## 4H-SiC, Te-for-C substitution, 4H, C(k) site, neutral charge state, defect concentration 1×10²⁰ cm⁻³, 300 K, RTA
r2SCAN + T-matrix and Boltzmann transport results
remark: this method missed its lab check
ν at 50% cumulative κ_L: 2.4 THz
phonon mean free path at 50% cumulative thermal conductivity: 820 nm